DFT results

## amorphous Ga-Zn mixed oxide with a molar Ga-to-Zn ratio of 1:2, O atom (bonded to 3 Ga; to 2 Ga and 1 Zn without the defect; 2.44 Å from the defect) at an O vacancy (charge +2; the missing O was bonded to 1 Ga and 2 Zn; nearest metals Zn at 1.9 Å, Ga at 2.2 Å, Zn at 2.6 Å, Ga at 3.2 Å and Ga at 3.9 Å)
DFT-r2SCAN results
remark: not checked against measurements; a learned potential made the glass; includes a lasting rearrangement of the glass; without the cell's charged background, about 0.2 eV higher per unit of positive charge; with the core hole its sign may differ
initial-state O 1s binding-energy shift (relative to its element's mean in the defect-free film): 0.86 eV
initial-state O 1s binding-energy shift (relative to the same atom without the defect): 0.85 eV

## wurtzite AlN, nearest-neighbor Mg$_{\mathrm{Al}}$–Mg$_{\mathrm{Al}}$ pair, charge +1, spin 3/2, about C1 symmetry, nucleus: Al with 4 N at 1.87 to 1.90 Å, 3.75 Å from the atom with the most spin
PBEsol on HSE06 geometries results
remark: not a gapped ground state in this method
quadrupole coupling eQVzz/h of ²⁷Al: 3.22 MHz
net spin on the atom (in its Voronoi cell): 0.000 electrons